DFT results

[GGA-PBEsol] Al2Cu (No. 71): electronic DOS in a window of about ±0.2 eV centered on the Fermi energy = 0.347 states/eV per atom, Fermi-surface average of v_F = 10.80 10⁵ m/s
[DFT-LDA] NbPtSi (No. 216), external pressure of 16 GPa: electronic DOS in a window of about ±0.2 eV centered on the Fermi energy = 1.201 states/eV per atom, Fermi-surface average of v_F = 2.530 10⁵ m/s
[revTPSS] ruthenium, external pressure of 2 GPa: electronic DOS in a window of about ±0.2 eV centered on the Fermi energy = 0.769 states/eV per atom, Fermi-surface average of v_F = 6.971 10⁵ m/s
[MS2] W6CoCu (Pm-3) (remark: doubtful: the average over energy may be far from the value at the Fermi level itself, and can even change the other way): electronic DOS in a window of about ±0.2 eV centered on the Fermi energy = 0.729 states/eV per atom